Simulation summary

OH-terminated α-cristobalite SiO2(101) with 4.9 single Si-OH groups per nm², band of the O-H stretch of OH bonded to Si (one mode per cell) at the reacting site before the step Zr-O-H* + HfCl4 → Zr-O-HfCl3* + HCl (earlier: ZrCl4 binds at O-H and loses Cl as HCl, then H2O replaces the grafted group's Cl with OH, releasing HCl (three times)), 1.6 nm² cell; r²SCAN+rVV10 (remark: such values missed their lab check in r2SCAN+rVV10); vibrational frequency in the harmonic approximation: 3796 cm-1; fundamental frequency in the Morse oscillator model: 3609 cm-1; harmonic freq. (deuterated, H → D): 2764 cm-1
amorphous HfO2 surface with 6.7 OH groups per nm², band of the bend of OH bonded to two Hf (the 4th highest in wavenumber of 4 such; one mode per cell) at the reacting site after the step O-H* + MoO2Cl2 → O-MoO2Cl* + HCl, 1.2 nm² cell; r²SCAN+rVV10 (remark: such values missed their lab check in r2SCAN+rVV10; one small patch, and a learned potential made the glass; the product may have lower forms); vibrational frequency in the harmonic approximation: 590 cm-1
Ge(111):H with one H on every atop site, gain peak (mostly the umbrella of CH3 bonded to N) in the infrared difference spectrum (after less before, reacting groups only, field normal to the surface, 20 cm-1 line width) of the step Ge-H* + Hf(NMe2)4 → Ge-Hf(NMe2)3* + HNMe2, 1.2 nm² cell; r²SCAN+rVV10 (remark: the product may have lower forms); vibrational frequency in the harmonic approximation: 1420 cm-1
zinc-blende ZnS(110) with 1 ML of H2S (one per surface Zn), one-third dissociated into SH and H, band of the S-H stretch of hydrogen-bonded SH2 bonded to Zn (the higher in wavenumber of 2 such; one mode per cell), 1.2 nm² cell; rev-vdW-DF2; vibrational frequency in the harmonic approximation: 2164 cm-1
β-Si3N4(10-10) with 4.5 NH2 and 4.5 NH per nm², band of the rock of NH2 bonded to Si (one mode per cell) at the reacting site after the step N-H* + SiMe3(NMe2) → N-SiMe3* + HNMe2, 1.3 nm² cell; PBEsol (remark: such values missed their lab check in r2SCAN+rVV10; the product may have lower forms); vibrational frequency in the harmonic approximation: 921 cm-1
amorphous InGaZnO4 with 6.9 OH per nm², band of the bend of OH bonded to Ga and In (the higher in wavenumber of 2 such; one mode per cell) at the reacting site before the step O-GaMe2* + H2O → O-GaMe(OH)* + CH4 (earlier: GaMe3 binds at O-H and loses Me as CH4), 1.2 nm² cell; r²SCAN+rVV10 (remark: such values missed their lab check in r2SCAN+rVV10; one small patch, and a learned potential made the glass); vibrational frequency in the harmonic approximation: 1031 cm-1; harmonic freq. (deuterated, H → D): 761 cm-1
hydroxylated monoclinic ZrO2(-111) (bridging OH density 4.5 nm⁻²), band of the Hf-O stretch of O bonded to Hf and three Zr (mixed with the Zr-O stretch of O bonded to Hf and three Zr; Hf-O stretch of OH bonded to Hf and two Zr; one mode per cell) at the reacting site after the step O-HfCl3* + H2O → O-HfCl2(OH)* + HCl (earlier: HfCl4 binds at O-H and loses Cl as HCl), 1.3 nm² cell; rev-vdW-DF2 (remark: such values missed their lab check in r2SCAN+rVV10; the product may have lower forms; less sure, as it couples to atoms that were held); vibrational frequency in the harmonic approximation: 484 cm-1
clean Si(001)-2×1, band of the wag of SiH2 bonded to Cl and Ge (one mode per cell) at the reacting site after the step SiH3Cl(g) → SiH2Cl* + H* (at the two atoms of one dimer (bare Si and bare Ge)), 2.4 nm² cell; rev-vdW-DF2 (remark: the product may have lower forms); vibrational frequency in the harmonic approximation: 751 cm-1
pristine Ru(0001), band of the symmetric C-H stretch of CH3 bonded to three Ru (one mode per cell) at the reacting site before the step Me* → CH2* + H* (earlier: Me is adsorbed alone), 1.0 nm² cell; r²SCAN+rVV10 (remark: such values missed their lab check in r2SCAN+rVV10); vibrational frequency in the harmonic approximation: 2774 cm-1; fundamental frequency in the Morse oscillator model: 2629 cm-1; harmonic freq. (deuterated, H → D): 1989 cm-1